With DFT-r2SCAN, we obtain for Ge1 Sc4 Te7 (P-3m1) (remark: doubtful: it includes the strain energy of another functional's geometry) an energy of formation of -1.15 eV per atom.
With MACE-MPA-0 (machine-learned potential), we obtain for Al1 Mn2 Sb1 (P21) an energy of formation of -0.04 eV per atom.
With PBE+U, we obtain for Gd7 Ge3 In6 Ni5 (P-6) an energy of formation of -0.60 eV per atom.
With rev-vdW-DF2, we obtain for Al2 Se2 Te1 (R3m) an energy of formation of -0.63 eV per atom.
Calculations on Ge3 Pb1 Si2 (Cm) with PET-OMAD-S (machine-learned potential) yield an energy of formation of 0.17 eV per atom.
Calculations on Cr1 F3 Na1 (Cmcm) with DFT-r2SCAN (remark: doubtful: it includes the strain energy of another functional's geometry) yield an energy of formation of -2.76 eV per atom.
With SevenNet-0 (machine-learned potential), we obtain for Nb1 O6 Pb2 Zr1 (P4mm) an energy of formation of -2.20 eV per atom.
With PET-OMat-S (machine-learned potential), we obtain for Ag5 Al1 La2 (R-3m) an energy of formation of -0.23 eV per atom.